First-principles data

Task: estimate the ωB97M-V//ωB97X-D3(BJ) result for the reaction CH2FBr⁺(g) → CH2F(g) + Br⁺(g) (remark: not checked against measurements).
Answer: dissociation energy at 0 K 3.90 eV